formula	symmetry	method	γ_surf [J/m^2]
HgGeS(1 0 -2)	#11	r²SCAN+rVV10	0.30